At the optB88-vdW//rev-vdW-DF2 level, adsorbed NH₂NH on Mo(110) with preadsorbed (CH₃)₃CN at 1.7 per nm² (slab area 1.75 × 10⁻¹⁴ cm² per cell) (remark: the same calculation in rev-vdW-DF2 missed its lab check on clean surfaces; the clean surface's cell may differ in width) shows an E_ads − E_ads(clean surface), positive if weaker of 0.04 eV. According to HSE06 on r2SCAN+rVV10 geometries, antipolar orthorhombic Pbca HfO₂ with 6.25% uncompensated O vacancies on the O sites (relaxed lattice, Hf₃₂O₆₀ simulation cell) (remark: not checked against measurements) has a shift of the highest occupied level from its position in the polar Pca2_1 phase, using anion alignment of -0.08 eV and a conduction-band offset relative to the polar Pca21 phase (anion-aligned) of 0.20 eV. At the r2SCAN+rVV10 level, PH₃ on fluorinated β-Ga₂O₃(010) (2.9 terminal F and 8.7 bridging F per nm²) (undissociated, 0.73 molecules/nm²) (remark: the surface is metastable, as it has a lower form; a bond of the surface opens) shows a shortest adsorbate–surface P–Ga distance of 2.36 angstrom and a largest change in P-H bond length on adsorption of -0.021 angstrom. At the DD-RSH-CAM level, Ti on Sc's site in cubic Sc2O3 in Ia-3 (on the 8a site with 6 O neighbours at a mean 2.12 Å) (remark: this method missed its lab check) shows a highest thermodynamically stable charge state of 1 e and a lowest value of q among the stable charge states of -1 e. According to RPBE//rev-vdW-DF2, SiCl₂* on tetragonal MoSi₂(110) (Mo/Si termination) (remark: the same calculation in rev-vdW-DF2 missed its lab check) has an adsorption energy E_ads (negative = bound) of -1.70 eV and an E_f [HCl(g)/SiH₄(g)/H₂(g) reference] of -1.78 eV. According to r2SCAN+rVV10, polar orthorhombic (Pca21) Hf0.5Zr0.5O2 with Er on 6.25% of the cation sites and compensating vacancies on 1.56% of the O sites ((111) film at +2% biaxial strain, one quasi-random Hf15Zr15Er2O63 cell, single domain, axis 1 the long one and 3 along the polarization as counted from fluorite) (remark: not checked against measurements) has an e33 piezoelectric coefficient of -1.30 C/m², an e31 piezoelectric coefficient of -2.08 C/m², an e32 piezoelectric coefficient of -1.83 C/m², an e15 piezoelectric coefficient of -0.30 C/m² and an e24 piezoelectric coefficient of 0.71 C/m². At the ωB97M-V//ωB97X-D3(BJ) level, the gas-phase dissociative ionization e⁻ + ZrEtCl2 → ZrEtCl⁺ + Cl + 2 e⁻ (remark: not checked against measurements) shows an Eth (thermochemical, 0 K) of 11.67 eV. At the r2SCAN + T-matrix and Boltzmann transport level, the Sn_B defect in zinc-blende boron nitride (defects of charge +1 at 1×10²⁰ cm⁻³, 300 K, single-mode relaxation time approximation, no scattering by free electrons or holes) (remark: this method missed its lab check on dopants that give free carriers; the defect's scattering is probably a little low) shows a 50% accumulation frequency of the lattice thermal conductivity of 12 THz and a mean free path below which phonons carry 50% of the heat of 82 nm.